Calculated properties

HSEsol run on O₁₂Si₃SnTi₂ (P1) (remark: doubtful: it includes the strain energy of another functional's geometry) finished: ΔE_mix vs. P2 TiSiO₄ and P2 SnSiO₄ = -2.396 meV per atom